Computed values

non-crystalline In-Ga oxide of metal composition In:Ga = 2:1, O atom (neighbours Ga at 1.84 Å (which has 4 O), Ga at 1.92 Å (4 O), In at 2.18 Å (5 O); 3.68 Å from the defect) at an O vacancy holding one H (charge +1; as H on metal; the missing O was bonded to 1 In and 2 Ga; nearest metals In at 1.6 Å, Ga at 1.9 Å, Ga at 3.2 Å, In at 3.2 Å and Ga at 3.3 Å) by DFT (r2SCAN) (remark: such values missed their lab check; a learned potential made the glass; includes a lasting rearrangement of the glass) → ¹⁷O NMR quadrupolar coupling parameter C_Q 5.16 MHz, η (EFG) 0.40
non-crystalline In-Zn oxide of metal composition In:Zn = 1:5, defect-free by HSE06 ΔSCF on r2SCAN geometries (remark: such values missed their lab check; a learned potential made the glass) → shift of the mean BE(O 1s) − BE(In 3d) versus crystalline In$_{2}$O$_{3}$, averaged over 6 quenched samples -0.07 eV, change in the average core-level binding-energy difference O 1s minus In 3d from crystalline In$_{2}$O$_{3}$, minimum among 6 quenched samples -0.16 eV, Δ(mean ΔBE O 1s − In 3d) vs crystalline In$_{2}$O$_{3}$, highest among 6 quenched samples 0.01 eV, run-to-run scatter (1σ, 6 melt-quench runs) of the change in average ΔE$_{B}$(O 1s − In 3d) 0.06 eV, shift of the mean BE(O 1s) − BE(Zn 2p) versus crystalline ZnO, averaged over 6 quenched samples -0.42 eV, change in the average core-level binding-energy difference O 1s minus Zn 2p from crystalline ZnO, minimum among 6 quenched samples -0.54 eV
interstitial H near the Si(001)/SiO$_{2}$ interface, 2.7 Å deep in the amorphous SiO$_{2}$ measured from interface #1, number of bonds: 1 to O for charge +1 e, 1 to Si for charge -1 e by hybrid DFT (HSE06) (remark: one site in one model; its depth differs with its charge; this method missed its lab check; includes rebonding) → ΔQ (+1/-1) 7.4 amu^½ Å
TiSi (space group Pnma, #62), Be interstitial defect (Be$_{\mathrm{i}}$) by RPBE on r2SCAN geometries (remark: not checked against measurements) → dissolution energy of Be, referenced to bulk Be 1.90 eV
[Fe(C$_{8}$H$_{4}$O$_{4}$)(H$_{2}$O)$_{4}$]+ in aqueous media, octahedral, sextet, ligand bound by 2 carboxyl O; ligand, in any protonation state: phthalate by B3LYP-D4/C-PCM with no outer waters → max. harmonic vib. freq. 3811 1/cm
Zn2SnO4 (space group P4122), interstitial As by HSE06 + a hydrogenic model with r2SCAN's band mass (remark: a lower state may be missing; the host's gap may be too narrow; this method missed its lab check) → transition level ε(+1/0) measured from the VBM 3.28 eV, transition level ε(+1/0) measured down from the CBM 0.03 eV
Mo(110) (clean), band of the rock of CH3 bonded to two Mo and Pt (2 modes per cell) at the reacting site after the step Pt(MeCp)Me3 → Pt(MeCp)Me2* + Me*, 1.1 nm² surface cell by DFT (PBEsol) (remark: not checked against measurements; other bonds also changed, which the equation doesn't show; the product may have lower forms) → IR intensity per cell from the dynamic dipole normal to the surface 0.2 km/mol
the reaction Sc(Me-amd)Cp2(g) + SiH3CH3(g) → ScSi(s) + 5/2 CpH(g) + 3/2 HCN(g) + 9/4 H2(g) + 1/4 N2(g) + CH4(g), Me-amd: N,N'-dimethylacetamidinate by ωB97M-V with measured sublimation enthalpies and rev-vdW-DF2's formation energy of the solid (remark: this method missed its lab check) → ΔH(298 K) of reaction 5.00 eV
initially bare monoclinic WO$_{3}$ (001) surface at a HCl coverage of 1.8 nm⁻², removal of one surface atom as H2O(g), 1.08 nm² supercell by r2SCAN+rVV10 (remark: not checked against measurements; an upper bound) → minimum removal energy over the sites sampled, any ligands coming from the surface 1.42 eV
[TeF$_{3}$(OH)$_{2}$]- (solvent: water), square pyramid, multiplicity 1 by B3LYP-D4/C-PCM with 12 explicit outer waters → mean length of the Te–F bonds 2.149 Å, Te–O(H) bond length (avg.) 1.965 Å, number of H-bonds donated to outer-shell waters 2, no. of H-bonds accepted from outer H₂O 7
wurtzite GaN, Li–Al defect pair (LiGa–AlGa), N↑ − N↓ equivalent to 1 μB at q = -1 and 0 μB at q = -2 by HISS (remark: such values missed their lab check) → emission linewidth at 0 K for electron capture by the -1 charge state 0.49 eV, FWHM at 0 K of the luminescence from hole capture by a centre of charge -2 0.45 eV
a-InGaZnO (In:Ga:Zn = 3:1:2), In atom (bonded to 5 O; 3.77 Å from the defect) at interstitial H (charge +1; as a hydroxyl; nearest metals Zn at 2.5 Å, In at 2.5 Å, In at 2.8 Å, In at 2.9 Å and Ga at 2.9 Å) by DFT (r2SCAN) (remark: such values missed their lab check, which had only other elements; a learned potential made the glass) → C_Q (e²qQ/h) of ¹¹⁵In 129 MHz, η (EFG) 0.56
(001)-oriented polar orthorhombic HfO$_{2}$ (space group Pca2_1) between short-circuited (110)-oriented molybdenum electrodes, 8 cation planes thick, bcc Mo strained to fit the film, abrupt single-domain model, polarization counted from cubic fluorite, with 1/2 N added for each outermost cation at its top interface, polarized toward the top interface by LDA on r2SCAN+rVV10 geometries (remark: the same calculation in HSE06 missed its lab check) → Φ$_{n}$ (P pointing away from the interface) 1.53 eV, electron barrier height for polarization directed toward the interface 1.51 eV, Φ$_{p}$ (P pointing away from the interface) 2.76 eV, p-type Schottky barrier with polarisation pointing towards the interface 2.78 eV
fluorinated ($\bar{1}$11)-oriented slab of monoclinic ZrO$_{2}$ with 18.0 × 10¹⁴ fluorine atoms per cm², reaction Zr* + 4 F* + 4 NH3(g) → Zr vacancy + Zr(NH2)4(g) + 4 HF(g) at a top Zr atom (originally bonded to 6 F; already out on the surface, 6.4 Å from its lattice site), surface: rebuilt, cell area: 1.33 nm² by RPBE//r2SCAN+rVV10 (remark: r2SCAN+rVV10 missed its lab check on which materials etch; the surface has many rebuilt forms, and lower ones may exist; the surface is metastable, as it has a lower form) → overall reaction energy per atom removed 6.18 eV
In$_{2}$O$_{3}$ with an amorphous structure, O atom (bonded to 4 In; 3.87 Å from the defect) at interstitial H (charge -1; as a hydroxyl; nearest metals In at 2.6 Å, In at 2.7 Å, In at 2.8 Å, In at 3.5 Å and In at 3.6 Å) by HSE06 on r2SCAN geometries (remark: such values missed their lab check; a learned potential made the glass; the structure isn't a minimum in HSE06; it may ionize in a larger cell; metals trap two of the electrons, and in HSE06 such forms are almost never as stable as charge +1; includes a lasting rearrangement of the glass) → ¹⁷O NMR quadrupolar coupling parameter C_Q 2.65 MHz
N diffusion along the coincidence interface of Mo(110) with Ti(0001), matched at 15:14 surface cells, rotated by 0.4°, Ti strained by 1.4% and -0.6% by RPBE (remark: the same calculation in r2SCAN missed its lab check; an idealized interface; metastable, as the host can rebuild around the defect; may depend on the cell's width; some host atoms leave their sites in the lowest form; the defect probably lies lower away from the interface; a lower structure of the clean boundary exists) → solute segregation energy from the preferred site in bulk molybdenum (negative for binding) -3.49 eV
wurtzite ZnO (space group P6$_{3}$mc, #186), Li–N defect pair (Li$_{\mathrm{i}}$–N$_{\mathrm{O}}$), charge +1, spin 1/2, about Cs symmetry, nucleus: O with 4 Zn at 1.93 to 2.00 Å, 3.14 Å from the atom with the most spin by hybrid DFT (HSE06) → p-projected spin magnetization within the atom's PAW sphere 0.033 electrons
extra Co atom in organosilicate glass (SiCOH), CH$_{2}$ bridge fraction 25%, charge state +1, ground-state site in each structural model, averaged over models by DFT (r2SCAN) (remark: this method missed its lab check; the glass is a bond-switching model) → shortest Co–X distance (X = any atom) 1.88 Å
gas-phase ion-pair formation e⁻ + CoCp(CO)(NCMe) → Co(CO)(NCMe)⁺ + Cp⁻ + e⁻, NCMe: acetonitrile by B2GP-PLYP-D3(BJ)//ωB97X-D3(BJ) (remark: not checked against measurements; a ground state's spin is unsure) → thermochemical threshold E$_{th}$(0 K) 7.35 eV
4H-SiC (P63mc) doped with manganese to 3.0×10²¹ cm⁻³ (6.25% of the carbon sites), neutral charge state, periodic dopant images, hexagonal site coordinated by 4 Si, cell held at the pristine r2SCAN lattice, point symmetry m (Cs), SOC neglected by DFT (r2SCAN) (remark: not checked against measurements; another form is close in energy, and other methods may prefer it) → mean energy of the majority-spin Mn d level in the conduction band above the valence band edge 3.65 eV, bottom of the Mn d level in the majority-spin channel of the conduction band, relative to the valence band maximum 2.45 eV, maximum energy of the majority-spin Mn d-like conduction-band resonance above E$_{VBM}$ 5.42 eV, fractional occupation of the majority-spin Mn d level in the CB 0.0 %, PDOS weight on Mn of the majority-spin Mn-d conduction-band level 39 %
asymmetric-dimer Si$_{0.5}$Ge$_{0.5}$(100)-p(2×2) dosed from the pristine state to 9.8 adsorbed O per nm², removal of one surface atom as Si(g), 1.23 nm² supercell by HSE06//r2SCAN+rVV10 (remark: not checked against measurements; a rebuilt layer, which a real surface needn't reach; an upper bound; one random arrangement of the alloy) → minimum removal energy over the sites sampled, any ligands coming from the surface 5.40 eV
Si$_{2}$Cl$_{6}$* dissociation to SiCl$_{2}$SiCl$_{3}$* and Cl* on the Co/Si-terminated CoSi(100) surface at a preadsorbed CH$_{2}$CHCH$_{2}$ coverage of 2.6 nm⁻², supercell area of 1.17 nm² by rev-vdW-DF2 → length of the breaking Cl-Si bond in the transition state 2.80 Å, modulus of the imaginary harmonic frequency of the transition structure on a rigid slab 59 1/cm, net adsorbate charge at the transition state from Bader analysis -0.79 e, ΔE$_{ZPE}$‡ for the forward reaction -0.01 eV
TiSi$_{2}$ (space group Cmcm, #63), W$_{\mathrm{i}}$ diffusion, axes a < c < b by DFT (r2SCAN) (remark: not checked against measurements) → migration energy along [100] 2.16 eV, barrier to migration parallel to the (010) plane 2.25 eV, E$_{m}$ (3D), upper bound 3.46 eV, transition-state solution energy of W, highest saddle, vs. elemental bulk W 6.51 eV
pristine TiN (100) facet, surface Ti atom (bonded to 5 N, and to Al of the adsorbate; 0.1 Å below the adsorbate-free surface's top heavy atom) beside the adsorbed product of the step AlEt3 → AlEt2* + Et*, adsorbate coverage of 0.86 per nm² by PBEsol ΔSCF on r2SCAN+rVV10 geometries (remark: its lab check passed, but had no case like this; its calibration, in a metal, may not carry over; the product may have lower forms) → Ti 2p3/2 core-level binding energy relative to E$_{F}$ (calibrated against one experimental peak) 454.60 eV